First-principles data

1. cubic Y3ScCu4 in Im-3m, no. 229, +3% biaxial strain parallel to (001), zero out-of-plane strain: DFT-PBE DOS near EF (about ±0.2 eV) 0.691 states/eV per atom, E_strained − E_unstrained 17.72 meV atom⁻¹, average in-plane normal stress (+ tensile, − compressive) 4.455 GPa
2. CuSnO2, two-dimensional structure, biaxially strained in plane by +0.8%: RPBE lowest ω_opt(Γ) (< 0 if imaginary) 147.4 1/cm
3. galena (PbS) in Fm-3m, +1.5% biaxial strain in the (001) plane: DFT-PBE (remark: doubtful) lowest ω_opt(Γ) (< 0 if imaginary) -33.72 1/cm
4. orthorhombic LiCaN in Pnma, no. 62, biaxially strained by +2% in the (001) plane: GW (G0W0@PBE) theoretical bandgap 2.0 eV